DFT results

AuCuSc2Te4 (space group I-42m) (on the lattice of AuCuIn2Te4) was studied in HISS, where its calculated electronic band gap equals 1.9 eV.